Computed values

rearranged form of amorphous SiO2 with F, one impact of a neutral 50 eV Ar atom, incident at 30° from the normal, on a line that passes 1.24 Å from O 2.6 Å below the top and 1.90 Å from Si 4.0 Å below the top, slab at 0 K / r2SCAN molecular dynamics (remark: not checked against measurements; the slab is thin for this impact; one trajectory, not a mean; a learned potential made the glass) / kinetic energy of the transmitted Ar 26.53 eV / share of its energy that the transmitted Ar keeps 53.1 % / exit angle of the transmitted Ar (from the normal) 24 degrees / scattering angle of the transmitted Ar (from its incident direction) 34 degrees